First-principles data

* a single Os adatom on bare TiN(111), ending in Ti: rev-vdW-DF2 distance to the nearest Ti atom (at the easiest hop's saddle) 2.32 Å, height above the clean surface's outermost atom (at the easiest hop's saddle) 1.78 Å, Bader charge (at the easiest hop's saddle) -1.25 e, magnitude of its Hirshfeld spin moment (at the easiest hop's saddle) 0.04 μB